{"formula": "InSe", "case": "sheet, two layers, turned 180°, Se over Se", "xc": "r2SCAN+rVV10", "binding energy per unit area between the two layers [J m⁻²]": 0.133}